r2SCAN gives Rb₂Ga₂Sb₂O₇ (P3̄m1, no. 164) a bulk modulus of 48 GPa.
r2SCAN predicts that BaIn (Pm3̄m, no. 221) has a density of 5.31 g/cm³, an energy above competing phases of 49 meV/atom, a cohesive energy of 2.75 eV/atom and a states at Fermi level of 0.08 per eV per atom.
r2SCAN gives YAg₂Zn₃ (P6/mmm, no. 191) a formation energy of -0.3 eV/atom.
r2SCAN predicts that C in an interstitial position (Cᵢ) in Zr₃TiN₄ (R3̄m, no. 166) has a binding energy of one added C atom of -3.49 eV, a volume that one added C atom takes up of 11.3 Å³ and a change of the cell's net moment with one C atom added of 0.00 μB.